Computed values

Zr2SiGeO8 [I-4m2, #119]; HISS; calculated band gap: 7.53 eV
Ti2SnS5Se [P3m1, #156]; rVV10; density of states within about 0.2 eV of the Fermi level: 0.151 states/eV per atom; shear modulus (Hill average): 23.09 GPa; Young's modulus (Hill average): 57.99 GPa; elastic constant C11: 126.6 GPa; elastic constant C12: 31.28 GPa; elastic constant C13: 14.19 GPa
CoNiGeSi3 [R3m], +0.8% uniaxial strain along [0001]; SevenNet-l3i5 (machine-learned potential); volume: 13.5 Å³/atom
tetragonal HfO2, +4.5% strain applied along the [001] axis; DFT (PBEsol); calculated band gap: 4.63 eV [experiment: unstrained HfO2 (amorphous): band gap = 5.7 eV (electron energy loss spectroscopy)]
NaAgSe [P63/mmc, #194]; HSE06 hybrid DFT; volume: 22.9 Å³/atom
ZnAsInS4 [Imma, #74]; DFT (PBEsol); mean electronic relative permittivity: 10.24; long-wavelength refractive index (mean over directions): 3.199
Hf2TiPt9 [P-3m1, #164], -1.5% (0001) biaxial strain; PET-OMAD-S (machine-learned potential); lowest optical phonon at the zone centre (negative if imaginary): 79.32 cm⁻¹
Hg7S5Se2 [R3m, #160]; r2SCAN meta-GGA; volume: 27.0 Å³/atom
Sr2PdAlGa2 [P-6m2, #187]; vdW-DF2; density of states within about 0.4 eV of the Fermi level: 0.636 states/eV per atom; energy of mixing from Sr2PdGa3 and Sr2PdAl3 in the P-6m2 structure: 3.084 meV/atom
CdZnS2 [P3m1], +2% biaxial strain in the (0001) plane, other dimensions held; DFT (PBEsol) (remark: doubtful); static dielectric constant: 10.0
LaCo2B2 [I4/mmm, #139], at 12 GPa; r2SCAN meta-GGA; volume: 12.3 Å³/atom
BaAu2GaGe [F222, #22]; MS-PBEl; density of states within about 0.4 eV of the Fermi level: 0.456 states/eV per atom
PdS [P42/mmc, #131]; DFT (PBEsol); elastic constant C44: 13.04 GPa; highest zone-centre vibration of the computed cell: 415.9 cm⁻¹; Poisson's ratio (Hill average): 0.417; longitudinal speed of sound in a polycrystal: 4.774 km/s; transverse speed of sound in a polycrystal: 1.802 km/s; elastic Debye temperature: 230.6 K
CaInCl3 [Cmcm, #63]; GW (G0W0@r2SCAN); calculated band gap: 5.38 eV
SnSiO4 [I-4, #82], +1.5% (001) biaxial strain; HSE06 hybrid DFT; calculated smallest direct gap: 5.403 eV; energy relative to the unstrained cell: 0.406 meV/atom; mean in-plane stress, positive in tension: 0.443 GPa
RhCu2In [P4/mmm, #123]; HSE06 hybrid DFT; elastic constant C13: 104.7 GPa; elastic constant C33: 188.6 GPa; elastic constant C44: 75.31 GPa; Poisson's ratio (Hill average): 0.311; longitudinal speed of sound in a polycrystal: 4.787 km/s; transverse speed of sound in a polycrystal: 2.505 km/s